Relaxed structures from a DFT study of Pd on Si's site at the Lomer edge dislocation in Si (Fd-3m)

They can include metastable forms and reference structures, such as a clean host or a free molecule. Learned potentials proposed many of the starting structures, and made any amorphous part.

The defect in the dipole's cell (PdSi559), relaxed in r2SCAN:
560
Lattice="19.118 -19.3038 -1.9265 19.1181 19.3038 1.9234 0 0 15.3992" pbc="T T T"
Si 29.317 -4.522 -0.118
Si 19.208 -17.246 0.001
Si 21.223 -15.862 -0.001
Si 17.395 -15.843 -0.001
Si 15.89 -11.687 -0.002
Si 19.626 -11.74 -0.001
Si 23.468 -11.727 -0.002
Si 12.124 -11.567 -0.002
Si 25.446 -10.36 -0.003
Si 14.046 -10.3 -0.001
Si 17.778 -10.323 -0.002
Si 21.547 -10.344 -0.002
Si 8.275 -6.477 0
Si 12.112 -6.477 0
Si 15.818 -6.315 0
Si 19.517 -6.197 -0.001
Si 23.379 -6.166 0
Si 27.344 -5.991 -0.035
Si 31.283 -5.995 -0.031
Si 10.193 -5.24 0
Si 6.495 -5.026 0
Si 13.892 -5.025 -0.001
Si 17.566 -4.816 -0.002
Si 21.376 -4.805 -0.003
Si 25.257 -4.727 -0.014
Si 33.369 -4.729 -0.012
Si 9.003 -1.244 -0.001
Si 11.383 -1.244 0
Si 5.42 -0.763 0.001
Si 14.966 -0.762 -0.001
Si 1.555 -0.706 0.001
Si 18.832 -0.706 0
Si 22.698 -0.662 0
Si 35.927 -0.661 -0.001
Si 26.636 -0.578 -0.042
Si 31.989 -0.577 -0.038
Si 18.856 -18.591 1.924
Si 17.581 -14.487 1.924
Si 21.399 -14.492 1.924
Si 19.532 -13.107 1.924
Si 23.398 -13.129 1.923
Si 15.823 -13.001 1.922
Si 10.194 -9.021 1.925
Si 14.045 -9.018 1.925
Si 17.777 -8.988 1.924
Si 21.544 -8.955 1.924
Si 25.449 -8.915 1.914
Si 29.312 -8.902 1.913
Si 8.264 -7.753 1.925
Si 12.123 -7.752 1.924
Si 15.887 -7.628 1.925
Si 19.618 -7.564 1.924
Si 23.459 -7.565 1.923
Si 27.379 -7.453 1.906
Si 10.193 -3.993 1.924
Si 6.586 -3.724 1.925
Si 13.801 -3.724 1.924
Si 17.38 -3.459 1.923
Si 21.204 -3.434 1.922
Si 25.151 -3.338 1.918
Si 33.474 -3.339 1.919
Si 29.313 -3.064 1.86
Si 8.505 -2.477 1.924
Si 11.881 -2.478 1.925
Si 4.992 -2.097 1.925
Si 15.394 -2.096 1.923
Si 19.187 -2.051 1.923
Si 23.043 -2.017 1.921
Si 35.581 -2.017 1.922
Si 27.042 -1.884 1.906
Si 31.583 -1.884 1.908
Si 7.942 1.901 1.925
Si 12.444 1.9 1.925
Si 3.945 2.026 1.926
Si 16.443 2.026 1.925
Si 20.298 2.058 1.925
Si 24.096 2.094 1.92
Si 34.529 2.095 1.92
Si 27.621 2.453 1.907
Si 31.004 2.452 1.908
Si 10.193 3.119 1.925
Si 6.049 3.35 1.925
Si 14.338 3.349 1.925
Si 18.284 3.442 1.925
Si 22.112 3.459 1.924
Si 25.704 3.708 1.92
Si 32.921 3.708 1.918
Si 29.313 3.967 1.912
Si 8.258 7.495 1.924
Si 12.13 7.495 1.924
Si 16.038 7.575 1.925
Si 19.88 7.563 1.924
Si 23.615 7.617 1.923
Si 27.382 7.737 1.922
Si 10.194 8.941 1.922
Si 14.06 8.943 1.924
Si 17.959 8.958 1.925
Si 21.728 8.981 1.924
Si 25.46 9.003 1.923
Si 29.312 9.004 1.922
Si 23.687 12.989 1.924
Si 16.128 13.136 1.927
Si 19.988 13.106 1.926
Si 18.13 14.499 1.924
Si 21.939 14.486 1.924
Si 19.204 -17.248 3.849
Si 21.22 -15.863 3.848
Si 17.392 -15.844 3.848
Si 15.889 -11.688 3.848
Si 19.626 -11.741 3.849
Si 23.472 -11.721 3.845
Si 12.122 -11.572 3.849
Si 25.452 -10.351 3.844
Si 14.044 -10.304 3.849
Si 17.777 -10.324 3.849
Si 21.547 -10.344 3.849
Si 8.274 -6.477 3.85
Si 12.112 -6.476 3.849
Si 15.821 -6.313 3.849
Si 19.523 -6.195 3.848
Si 23.39 -6.162 3.847
Si 27.347 -6.018 3.839
Si 31.278 -6.019 3.84
Si 10.193 -5.24 3.849
Si 6.493 -5.026 3.85
Si 13.894 -5.025 3.849
Si 17.571 -4.816 3.848
Si 21.386 -4.805 3.847
Si 25.279 -4.732 3.844
Si 33.345 -4.733 3.845
Si 29.312 -4.564 3.817
Si 9.003 -1.244 3.849
Si 11.384 -1.244 3.85
Si 14.97 -0.763 3.849
Si 18.84 -0.708 3.849
Si 22.713 -0.666 3.847
Si 35.912 -0.666 3.847
Si 26.658 -0.545 3.842
Si 31.968 -0.545 3.844
Si 7.549 0.549 3.85
Si 12.837 0.549 3.849
Si 16.777 0.672 3.849
Si 20.649 0.712 3.848
Si 24.523 0.764 3.846
Si 34.102 0.765 3.846
Si 28.121 1.238 3.844
Si 30.504 1.238 3.845
Si 10.194 4.582 3.849
Si 6.173 4.749 3.849
Si 14.215 4.748 3.85
Si 21.926 4.815 3.848
Si 25.61 5.012 3.845
Si 33.015 5.012 3.843
Si 29.313 5.217 3.839
Si 8.233 6.047 3.849
Si 12.154 6.047 3.849
Si 19.975 6.196 3.849
Si 23.683 6.303 3.847
Si 27.395 6.459 3.845
Si 31.23 6.459 3.844
Si 21.729 10.315 3.85
Si 25.46 10.286 3.849
Si 14.059 10.387 3.842
Si 16.047 11.737 3.85
Si 23.618 11.676 3.849
Si 12.13 11.848 3.835
Si 22.125 15.843 3.849
Si 18.302 15.87 3.849
Si 20.318 17.253 3.849
Si 5.416 -0.764 3.85
Si 1.548 -0.708 3.85
Si 3.61 0.671 3.85
Si 18.108 4.812 3.85
Si 16.107 6.174 3.85
Si 17.962 10.347 3.85
Si 19.887 11.739 3.85
Si 18.856 -18.592 5.773
Si 17.58 -14.489 5.773
Si 21.4 -14.49 5.771
Si 19.531 -13.108 5.773
Si 23.401 -13.124 5.771
Si 15.823 -13.001 5.774
Si 10.194 -9.02 5.774
Si 14.046 -9.017 5.773
Si 17.778 -8.987 5.773
Si 21.548 -8.952 5.772
Si 25.449 -8.918 5.772
Si 29.312 -8.909 5.772
Si 8.264 -7.752 5.774
Si 12.123 -7.752 5.773
Si 15.888 -7.627 5.773
Si 19.621 -7.562 5.772
Si 23.464 -7.562 5.772
Si 27.377 -7.465 5.772
Si 10.193 -3.993 5.774
Si 6.585 -3.724 5.774
Si 13.802 -3.724 5.773
Si 17.382 -3.46 5.773
Si 21.207 -3.435 5.772
Si 25.156 -3.339 5.771
Si 33.469 -3.339 5.773
Si 29.313 -3.092 5.772
Si 8.505 -2.478 5.774
Si 11.881 -2.478 5.774
Si 4.99 -2.098 5.775
Si 15.396 -2.097 5.773
Si 19.19 -2.052 5.773
Si 23.048 -2.018 5.772
Si 35.576 -2.019 5.772
Si 27.05 -1.89 5.771
Si 31.575 -1.891 5.773
Si 7.942 1.901 5.774
Si 12.445 1.9 5.774
Si 3.943 2.026 5.775
Si 16.444 2.026 5.774
Si 20.302 2.056 5.773
Si 24.1 2.096 5.772
Si 34.525 2.097 5.772
Si 27.623 2.469 5.772
Si 31.002 2.468 5.772
Si 10.193 3.12 5.774
Si 14.338 3.35 5.774
Si 6.048 3.35 5.774
Si 18.285 3.441 5.774
Si 22.114 3.459 5.773
Si 25.702 3.715 5.773
Si 32.922 3.715 5.772
Si 29.313 3.983 5.772
Si 8.259 7.5 5.771
Si 12.129 7.5 5.772
Si 16.034 7.58 5.773
Si 19.88 7.563 5.774
Si 23.616 7.615 5.774
Si 27.384 7.731 5.773
Si 10.194 8.948 5.77
Si 14.054 8.951 5.772
Si 17.958 8.958 5.774
Si 21.728 8.979 5.774
Si 25.462 8.999 5.773
Si 29.312 9.002 5.773
Si 23.684 12.99 5.773
Si 16.117 13.14 5.774
Si 19.982 13.108 5.774
Si 18.12 14.499 5.773
Si 21.934 14.486 5.773
Si 19.208 -17.246 7.696
Si 21.223 -15.861 7.695
Si 17.394 -15.844 7.698
Si 15.891 -11.687 7.698
Si 19.627 -11.741 7.697
Si 23.471 -11.722 7.698
Si 12.124 -11.567 7.699
Si 25.451 -10.352 7.7
Si 14.046 -10.301 7.698
Si 17.778 -10.324 7.697
Si 21.548 -10.344 7.696
Si 8.274 -6.477 7.699
Si 12.112 -6.476 7.698
Si 15.821 -6.314 7.697
Si 19.523 -6.195 7.697
Si 23.39 -6.162 7.697
Si 27.347 -6.018 7.705
Si 31.277 -6.019 7.706
Si 10.193 -5.24 7.699
Si 6.493 -5.026 7.699
Si 13.894 -5.026 7.698
Si 17.571 -4.817 7.697
Si 21.386 -4.805 7.698
Si 25.279 -4.732 7.699
Si 33.345 -4.733 7.701
Si 29.312 -4.564 7.728
Si 9.003 -1.244 7.698
Si 11.384 -1.244 7.699
Si 5.416 -0.764 7.699
Si 14.97 -0.763 7.698
Si 1.547 -0.708 7.699
Si 18.84 -0.708 7.698
Si 22.713 -0.666 7.697
Si 35.911 -0.666 7.697
Si 26.658 -0.545 7.7
Si 31.967 -0.545 7.702
Si 7.549 0.549 7.699
Si 12.837 0.549 7.698
Si 3.61 0.671 7.699
Si 16.776 0.672 7.698
Si 20.649 0.712 7.698
Si 24.523 0.764 7.698
Si 34.102 0.764 7.698
Si 28.12 1.238 7.699
Si 30.504 1.238 7.7
Si 10.193 4.585 7.699
Si 6.174 4.751 7.698
Si 14.213 4.75 7.699
Si 18.105 4.814 7.698
Si 21.925 4.815 7.697
Si 25.609 5.011 7.701
Si 33.015 5.012 7.7
Si 29.312 5.217 7.705
Si 8.234 6.052 7.699
Si 12.153 6.051 7.699
Si 16.104 6.178 7.699
Si 19.974 6.195 7.697
Si 23.683 6.302 7.699
Si 27.394 6.458 7.7
Si 31.229 6.458 7.7
Si 17.958 10.35 7.699
Si 21.727 10.316 7.698
Si 25.46 10.286 7.697
Si 14.057 10.385 7.699
Si 16.042 11.74 7.699
Si 19.884 11.74 7.698
Si 23.617 11.676 7.697
Si 12.129 11.838 7.7
Si 22.123 15.843 7.698
Si 18.298 15.869 7.699
Si 20.315 17.252 7.698
Si 18.866 -18.588 9.62
Si 17.582 -14.487 9.622
Si 21.398 -14.492 9.622
Si 19.532 -13.106 9.622
Si 23.398 -13.129 9.621
Si 15.823 -13 9.623
Si 10.194 -9.019 9.623
Si 14.046 -9.016 9.622
Si 17.777 -8.988 9.622
Si 21.544 -8.955 9.621
Si 25.448 -8.916 9.63
Si 29.312 -8.902 9.632
Si 8.264 -7.752 9.624
Si 12.123 -7.752 9.623
Si 15.888 -7.627 9.622
Si 19.619 -7.564 9.621
Si 23.459 -7.566 9.621
Si 27.377 -7.454 9.637
Si 10.193 -3.993 9.623
Si 6.586 -3.724 9.623
Si 13.801 -3.724 9.623
Si 17.379 -3.46 9.622
Si 21.203 -3.434 9.622
Si 25.151 -3.338 9.625
Si 33.474 -3.339 9.627
Si 8.505 -2.477 9.623
Si 11.881 -2.478 9.623
Si 4.992 -2.097 9.624
Si 15.394 -2.096 9.622
Si 19.187 -2.051 9.622
Si 23.043 -2.017 9.623
Si 35.58 -2.018 9.623
Si 27.041 -1.883 9.636
Si 31.583 -1.884 9.638
Si 7.942 1.901 9.623
Si 12.444 1.901 9.623
Si 3.945 2.026 9.623
Si 16.441 2.027 9.622
Si 20.297 2.058 9.621
Si 24.095 2.095 9.623
Si 34.528 2.094 9.624
Si 27.62 2.452 9.636
Si 31.003 2.452 9.637
Si 10.193 3.12 9.623
Si 14.337 3.35 9.623
Si 6.049 3.351 9.623
Si 18.282 3.442 9.622
Si 22.111 3.459 9.622
Si 25.703 3.708 9.627
Si 32.921 3.708 9.624
Si 29.312 3.967 9.632
Si 8.258 7.5 9.626
Si 12.129 7.499 9.626
Si 16.033 7.58 9.625
Si 19.879 7.562 9.622
Si 23.615 7.616 9.623
Si 27.382 7.737 9.623
Si 10.193 8.948 9.628
Si 14.053 8.952 9.627
Si 17.958 8.958 9.623
Si 21.727 8.98 9.622
Si 25.459 9.002 9.622
Si 29.312 9.004 9.622
Si 23.684 12.99 9.622
Si 16.117 13.141 9.624
Si 19.982 13.108 9.623
Si 18.12 14.499 9.624
Si 21.934 14.486 9.623
Si 29.312 -3.063 9.684
Si 19.207 -17.247 11.548
Si 21.222 -15.862 11.547
Si 17.396 -15.841 11.548
Si 15.891 -11.687 11.548
Si 19.626 -11.74 11.548
Si 23.468 -11.727 11.546
Si 12.125 -11.566 11.548
Si 25.446 -10.36 11.547
Si 14.047 -10.3 11.548
Si 17.778 -10.323 11.547
Si 21.547 -10.344 11.547
Si 8.275 -6.477 11.548
Si 12.112 -6.476 11.548
Si 15.818 -6.314 11.547
Si 19.517 -6.197 11.545
Si 23.378 -6.167 11.544
Si 10.193 -5.24 11.548
Si 6.494 -5.025 11.549
Si 13.893 -5.025 11.548
Si 17.566 -4.816 11.547
Si 21.376 -4.805 11.547
Si 9.003 -1.244 11.548
Si 11.383 -1.244 11.548
Si 5.42 -0.763 11.548
Si 14.966 -0.762 11.547
Si 1.555 -0.707 11.548
Si 18.832 -0.706 11.546
Si 22.698 -0.661 11.545
Si 35.926 -0.662 11.545
Si 7.551 0.549 11.548
Si 12.835 0.549 11.548
Si 3.615 0.672 11.548
Si 16.772 0.673 11.547
Si 20.64 0.716 11.545
Si 10.193 4.582 11.548
Si 6.172 4.748 11.548
Si 14.214 4.748 11.548
Si 18.107 4.811 11.547
Si 21.925 4.815 11.547
Si 25.609 5.013 11.549
Si 33.015 5.012 11.548
Si 29.312 5.224 11.549
Si 8.233 6.047 11.549
Si 12.154 6.047 11.549
Si 16.107 6.174 11.548
Si 19.974 6.196 11.547
Si 23.682 6.304 11.548
Si 27.393 6.461 11.548
Si 31.232 6.462 11.547
Si 17.961 10.347 11.547
Si 21.728 10.316 11.547
Si 25.459 10.287 11.547
Si 16.047 11.737 11.548
Si 19.886 11.739 11.547
Si 23.618 11.677 11.547
Si 22.125 15.843 11.548
Si 18.302 15.869 11.549
Si 20.318 17.252 11.548
Si 27.342 -5.992 11.578
Si 31.281 -5.992 11.58
Si 25.256 -4.727 11.557
Si 33.368 -4.729 11.558
Si 26.634 -0.575 11.581
Si 31.988 -0.578 11.585
Si 24.515 0.763 11.55
Si 34.11 0.762 11.551
Si 28.115 1.205 11.558
Si 30.508 1.204 11.558
Si 14.057 10.388 11.557
Si 12.128 11.85 11.565
Si 29.311 -4.519 11.664
Si 18.866 -18.588 13.476
Si 17.582 -14.487 13.473
Si 21.398 -14.492 13.472
Si 19.532 -13.107 13.473
Si 23.398 -13.13 13.472
Si 15.823 -13 13.472
Si 10.194 -9.019 13.473
Si 14.046 -9.016 13.473
Si 17.777 -8.987 13.473
Si 21.544 -8.954 13.472
Si 25.44 -8.927 13.472
Si 29.312 -8.909 13.472
Si 8.264 -7.752 13.474
Si 12.123 -7.751 13.473
Si 15.888 -7.626 13.473
Si 19.618 -7.562 13.472
Si 23.459 -7.564 13.472
Si 27.364 -7.475 13.472
Si 10.193 -3.995 13.474
Si 6.592 -3.725 13.474
Si 13.795 -3.725 13.473
Si 17.361 -3.461 13.472
Si 21.158 -3.438 13.472
Si 25.038 -3.324 13.471
Si 33.587 -3.327 13.473
Pd 29.313 -2.918 13.473
Si 8.508 -2.477 13.473
Si 11.878 -2.478 13.474
Si 5.003 -2.097 13.474
Si 15.383 -2.096 13.473
Si 19.16 -2.051 13.472
Si 22.974 -2.017 13.472
Si 26.965 -2.01 13.468
Si 31.661 -2.013 13.474
Si 35.65 -2.017 13.472
Si 7.942 1.9 13.473
Si 12.444 1.9 13.473
Si 3.945 2.026 13.474
Si 16.442 2.026 13.473
Si 20.299 2.057 13.472
Si 24.094 2.096 13.472
Si 34.531 2.098 13.471
Si 27.625 2.46 13.472
Si 30.999 2.459 13.472
Si 10.193 3.119 13.473
Si 6.049 3.349 13.473
Si 14.338 3.349 13.473
Si 18.283 3.441 13.473
Si 22.11 3.462 13.472
Si 25.703 3.709 13.473
Si 32.921 3.708 13.471
Si 29.313 3.976 13.472
Si 8.257 7.495 13.474
Si 12.13 7.495 13.474
Si 16.038 7.575 13.473
Si 19.88 7.562 13.473
Si 23.615 7.617 13.473
Si 27.381 7.737 13.472
Si 10.194 8.941 13.476
Si 14.059 8.943 13.474
Si 17.958 8.958 13.473
Si 21.727 8.981 13.473
Si 25.459 9.003 13.472
Si 29.312 9.004 13.472
Si 23.687 12.989 13.472
Si 16.128 13.136 13.471
Si 19.988 13.106 13.472
Si 18.13 14.499 13.474
Si 21.939 14.487 13.473
Si 7.551 0.549 15.399
Si 12.835 0.549 15.399
Si 3.615 0.672 15.4
Si 16.773 0.673 15.399
Si 20.64 0.716 15.4
Si 24.515 0.762 15.393
Si 34.111 0.763 15.393
Si 28.115 1.204 15.385
Si 30.509 1.204 15.386
Si 10.194 4.581 15.399
Si 6.173 4.748 15.399
Si 14.215 4.747 15.399
Si 18.108 4.811 15.398
Si 21.925 4.816 15.398
Si 25.609 5.012 15.396
Si 33.015 5.013 15.394
Si 29.313 5.224 15.395
Si 8.233 6.046 15.399
Si 12.154 6.046 15.399
Si 16.107 6.173 15.399
Si 19.975 6.196 15.398
Si 23.683 6.303 15.397
Si 27.393 6.461 15.397
Si 31.232 6.462 15.396
Si 17.962 10.348 15.399
Si 21.729 10.317 15.398
Si 25.459 10.288 15.397
Si 14.066 10.375 15.399
Si 16.048 11.738 15.399
Si 19.887 11.741 15.398
Si 23.618 11.677 15.398
Si 12.142 11.828 15.399
Si 22.143 15.842 15.398
Si 18.348 15.866 15.399
Si 20.345 17.253 15.398
